Task: estimate the HSE06 result for lanthanum-site cobalt (Co_La) in hexagonal lanthana (P-3m1) (charge +3, spin 5/2, about Cs symmetry, nucleus: Co with 4 O at 1.79 to 1.83 Å, part of the defect and with the most spin) (remark: transition-metal guests' couplings missed their lab check; a lower, rearranged state exists; the orbital term is left out, and may be large).
Answer: smallest-magnitude principal value of the ⁵⁹Co hyperfine tensor -149 MHz, ⁵⁹Co principal A value (middle by magnitude) -150 MHz, principal value of A(⁵⁹Co) with the largest absolute value -155 MHz and ⁵⁹Co isotropic HFC constant (core-electron contribution) -162 MHz

Task: estimate the HSE06 result for hafnium-site cobalt (Co_Hf) in HZO (HfZrO4) (Pc) (polar orthorhombic phase, Hf and Zr in alternate (001) planes, charge -2, spin 3/2, about C1 symmetry, nucleus: Co with 6 O at 2.08 to 2.28 Å, part of the defect and with the most spin) (remark: transition-metal guests' couplings missed their lab check; the orbital term is left out, and may be large).
Answer: smallest-magnitude principal value of the ⁵⁹Co hyperfine tensor -150 MHz, ⁵⁹Co principal A value (middle by magnitude) -167 MHz, principal value of A(⁵⁹Co) with the largest absolute value -186 MHz and ⁵⁹Co isotropic HFC constant (core-electron contribution) -238 MHz